Simulation summary

Task: estimate the r2SCAN on r2SCAN+rVV10 geometries result for one H2 molecule in Si₄O₅N₂ glass (at the bottleneck of one simulation cell, within a ring of 6 Si, 1 N and 5 O, centered 2.11 Å from the nearest atom of the unperturbed glass, shortest contact H···O 2.17 Å) (remark: not checked against measurements; a learned potential made the glass).
Answer: permeation energy barrier ΔE_perm (top of the easiest pathway through the glass, with the free gas as zero) 0.68 eV and energy barrier for diffusion along the easiest path through the glass (highest point minus lowest-energy site) 0.73 eV

Q: What does rev-vdW-DF2 give for solid AlCl3 (layered structure, space group C2/m, 2 formula units per primitive cell) (remark: this method missed its lab check on differences between like compounds; melting and decomposition are ignored; this functional's sublimation energies depend on the pseudopotentials)?
A: The log10 of the 25 °C saturation vapor pressure in Pa is -4.3, the log10 of the 100 °C saturation vapor pressure in Pa is 0.2, the log10 of the 150 °C saturation vapor pressure in Pa is 2.3, the log10 of the 200 °C saturation vapor pressure in Pa is 4.0 and the solid–vapour equilibrium temperature at 1 Torr is 418 K.

Task: estimate the rev-vdW-DF2 result for the Hf(NH₃)Br₄ adsorbate on the Hf/N-terminated HfN(100) facet (remark: the program warned about an electronic state).
Answer: Bader net charge Q_ads -0.89 e, Δφ on adsorption at 1.03 nm² per adsorbate -0.25 eV and highest harmonic wavenumber of the adsorbate 3454 1/cm

Task: estimate the DFT (r2SCAN) result for AlB2-type scandium diboride (P6/mmm, no. 191).
Answer: cell length a 3.142 Å and c lattice constant 3.526 Å
As measured, it has a = 3.146, c = 3.518 Å (hexagonal).